Simulation summary

[the study of adsorption in HSE06 (starting from r2SCAN's structures)] rhombohedral Ni3In2Se (space group #166), (0001) facet: H adsorption energy (HSE06) = -0.62 eV, S adsorption energy (HSE06) = -1.11 eV, E_ads(H) − E_ads(S) (HSE06) = 0.49 eV
[the study of adsorption in HSE06 (starting from r2SCAN's structures)] rhombohedral Zr6CN3 (space group #146), (01-12) facet (remark: on one of two sides that nearly tie): H adsorption energy (HSE06) = -1.31 eV, N adsorption energy (HSE06) = -2.32 eV, E_ads(H) − E_ads(N) (HSE06) = 1.01 eV